Crystal & Space group & Case & Functional & Cell volume per atom [Å³ per atom] \\
\hline
trigonal MgPbSnTe$_{3}$ & P3m1 & -1.5% uniaxial strain parallel to [0001] & LDA & 29.0 \\